First-principles data

Crystal  Space group  System  Method  Cu interstitial migration energy Em [eV]
LuPaO4  P4/mmm, No. 123  ion: Cu, by: interstitial, directions: 1  r2SCAN (on a learned potential's structures, which DFT didn't relax again where its forces were small, with any size correction from that potential's own relaxations)  2.61
LuInO3  R-3, No. 148  ion: Cu, by: interstitial, directions: 1  r2SCAN (on a learned potential's structures, which DFT didn't relax again where its forces were small, with any size correction from that potential's own relaxations)  1.19
Mg6Al2O9  P-31m, No. 162  ion: Cu, by: interstitial, directions: 1  r2SCAN (on a learned potential's structures, which DFT didn't relax again where its forces were small, with any size correction from that potential's own relaxations)  3.83
strontium peroxide (SrO2)  I4/mmm, No. 139  ion: Cu, by: interstitial, directions: 1  r2SCAN (on a learned potential's structures, which DFT didn't relax again where its forces were small, with any size correction from that potential's own relaxations)  0.10
Ba5Ta2Nb2O15  P-3m1, No. 164  ion: Cu, by: interstitial, directions: 1  r2SCAN (on a learned potential's structures, which DFT didn't relax again where its forces were small, with any size correction from that potential's own relaxations)  1.52
alpha-PbO2-type GeO2  Pbcn  ion: Cu, by: interstitial, directions: 1  r2SCAN (on a learned potential's structures, which DFT didn't relax again where its forces were small, with any size correction from that potential's own relaxations)  0.60
Ca4P6N12Se  I-43m, No. 217  ion: Cu, by: interstitial, directions: 1  r2SCAN (on a learned potential's structures, which DFT didn't relax again where its forces were small, with any size correction from that potential's own relaxations)  2.47
Zn4P6N12Te  I-43m, No. 217  ion: Cu, by: interstitial, directions: 1  r2SCAN (on a learned potential's structures, which DFT didn't relax again where its forces were small, with any size correction from that potential's own relaxations)  1.38
BaSr2SiO5  I4/mcm, No. 140  ion: Cu, by: interstitial, directions: 1  r2SCAN (on a learned potential's structures, which DFT didn't relax again where its forces were small, with any size correction from that potential's own relaxations)  0.62
DyAlO3  R-3c  ion: Cu, by: interstitial, directions: 1  r2SCAN (on a learned potential's structures, which DFT didn't relax again where its forces were small, with any size correction from that potential's own relaxations)  1.18
Sr3Ti2Ta2O12  R32, No. 155  ion: Cu, by: interstitial, directions: 1  r2SCAN (on a learned potential's structures, which DFT didn't relax again where its forces were small, with any size correction from that potential's own relaxations)  3.73
benitoite-type BaSi4O9  -  ion: Cu, by: interstitial, directions: 1  PBEsol (on a learned potential's structures, which DFT didn't relax again where its forces were small, with any size correction from that potential's own relaxations)  1.33
BaGeSi3O9  P-6c2  ion: Cu, by: interstitial, directions: 1  r2SCAN (on a learned potential's structures, which DFT didn't relax again where its forces were small, with any size correction from that potential's own relaxations)  1.70
SrScB3O7  Cmme, No. 67  ion: Cu, by: interstitial, directions: 1  r2SCAN (on a learned potential's structures, which DFT didn't relax again where its forces were small, with any size correction from that potential's own relaxations)  0.98